Q: What does HSE06 give for a neutral Si vacancy (site 2 of 3) in La2Rh3GaSi4 (P-4m2) (30-atom cell, from the pure elements) (remark: doubtful: it includes the strain energy of another functional's geometry)?
A: The defect formation enthalpy ΔH_f is 2.12 eV.

Task: estimate the rev-vdW-DF2 result for a neutral antimony vacancy (VSb) in hexagonal C2GaSbSc4 (No. 187) (32-atom simulation cell).
Answer: D(E) averaged from about 0.4 eV below to about 0.4 eV above E_F 0.445 states/eV per atom

Q: What does r2SCAN give for orthorhombic BeS2Zn (No. 31) (remark: doubtful)?
A: The direction-averaged hole mass m_h (harmonic mean) is 0.555 m_0.

Q: What does PET-OMat-S (machine-learned potential) give for trigonal Ag2CoCu3 (No. 164)?
A: The elastic modulus C44 is 31.63 GPa, the Voigt-Reuss-Hill Poisson ratio ν_VRH is 0.362, the longitudinal sound velocity v_l (polycrystalline) is 4.338 km s⁻¹, the polycrystalline shear wave velocity is 2.014 km s⁻¹ and the Debye characteristic temperature from elastic data is 281.5 K.